Simulation summary

compound	space group	theory	energy relative to the C2/m order with 57% unlike pairs [meV/atom]
Cu1 P1 S3	P1	PBEsol	81.36